Computed values

When an F atom (in C4F5; bonded to C; F-C 1.30 Å) of reacted hexafluorobutadiene (split into F (on Ir) and C4F5 (on Ir and O)) on Ir(111), with a quarter layer of O in fcc hollows (2×2) (coverage 0.98 per nm²) is calculated with r2SCAN on r2SCAN+rVV10 geometries (remark: other products may be lower), the F Bader charge (ground state) is -0.62 e, the Bader charge of F with the core hole (hole charge included) is 0.05 e and the extra electrons in the adsorbate's Bader volumes with the core hole relative to the ground state (overestimate of charge transfer) is 0.78.

When Ta solute at the (11-22)[1-100] STGB in hcp Ru (1.06 solute atoms per nm²) is calculated with DFT (PBEsol) (remark: the same calculation in r2SCAN missed its lab check), the segregation energy at the most favorable segregation site, referenced to the lowest-energy bulk Ru site (negative means segregation is favorable) is -0.37 eV.